Simulation summary

Rb2TeCl4 (I4/mmm) by HSE06 -> theoretical minimum direct energy gap 3.19 eV
In₃AlN₄ (Cm), Niᵢ by r2SCAN -> relaxation volume Ω_rel of an interstitial nickel atom 14.9 Å^3, change in total cell magnetisation on addition of one nickel atom 0.07 Bohr magnetons
Hf₃C₂N (P3̄m1), isolated Ni impurity by r2SCAN -> dilute heat of solution of Ni 1.38 eV, E_sol(Ni) at the solubility limit 2.20 eV, relaxation volume of the Ni solute 9.0 Å^3
Mg₂Co₂I (P6₃/mmc), (0001) surface plane by RPBE -> ΔE_H (RPBE) -0.14 eV, ΔE_S (RPBE) -1.245 eV, RPBE adsorption energy of H relative to that of S 1.11 eV
Cd₃BeTe₄ (P4̄3m) by G0W0@r2SCAN -> theoretical QP gap at the G0W0 level 2.38 eV
In₂SbTe (P4/mmm), face: (0 0 1) by r2SCAN+rVV10 -> surface energy γ of the (001) face with its energetically favored termination 0.39 J m-2, work function of the most stable (001) termination 4.48 eV
GdNi7O12 (Im-3), neutral O vacancy, O-rich by r2SCAN+U -> formation energy E_f 1.54 eV
Li₄Fe₃Cr₃Nb₂O₁₆ (Cm) by r2SCAN+U (remark: the magnetic order is undecided) -> maximum on-site magnetic moment 3.92 Bohr magnetons, saturation magnetic polarisation J_s 0.32 T, energy advantage of parallel spin alignment over the best alternative arrangement -43 meV per magnetic atom
MgZrIn₂ (I4/mmm) by r2SCAN+rVV10 -> net magnetization 0.00 Bohr magnetons per atom
ZrCo5Si3 (P63/m) by r2SCAN -> mass per unit volume 7.22 g cm⁻³, decomposition energy ΔE_d (compound minus competing phases) 9 meV/atom, cohesion energy 5.33 eV per atom, density of states at the Fermi level 0.47 per eV per atom
chalcopyrite-type CuPN₂ by the study of doping limits (r2SCAN, against HSE06's band edges) -> n-type doping limit (E_CBM − E_F) 2.32 eV, VBM-referenced Fermi energy at the hole-doping limit -1.36 eV
Li₄MgSi (P6/mmm) by r2SCAN -> shear modulus G 34 GPa, Young's modulus E 76 GPa